Calculations on a Zn atom (with a share of the trapped electrons; neighbours O at 2.00, 2.24 and 2.26 Å; H at 1.67 Å; nearest metal Zn at 2.46 Å; 1.67 Å from the defect) at an O vacancy holding one H (charge -1; as H on metal; the missing O was bonded to 1 In and 3 Zn; nearest metals Zn at 1.6 Å, Zn at 1.8 Å, In at 2.0 Å, Zn at 2.2 Å and Zn at 3.1 Å) in amorphous indium gallium zinc oxide with an atomic ratio of In:Ga:Zn = 5:1:6 with HSE06 ΔSCF on r2SCAN geometries (remark: not checked against measurements; a learned potential made the glass; it may ionize in a larger cell; metals trap two of the electrons, and in HSE06 such forms are almost never as stable as charge +1; without the cell's charged background, about 0.2 eV higher per unit of positive charge) yield a ΔBE(Zn 2p) relative to the Zn mean in the defect-free film of -0.46 eV.